First-principles data

According to r2SCAN ΔSCF on r2SCAN+rVV10 geometries, a surface In atom (bonded to 5 O, and to F of the adsorbate; 0.9 Å below the adsorbate-free surface's top heavy atom; one of 2 alike) beside reacted SiF4 (split into F3Si (on O) and F (on In)) on clean (111) facet of bixbyite-structured In2O3 (surface coverage 0.56 nm⁻²) (remark: its lab check passed, but had no case like this; other products may be lower) has an EB(In 3d5/2) − EB(substrate In 3d5/2) of 0.30 eV, an In 3d5/2 core-level shift excluding final-state screening, relative to the same line of the substrate of 0.07 eV and a screening component of the substrate-referenced indium 3d5/2 binding-energy shift of 0.23 eV.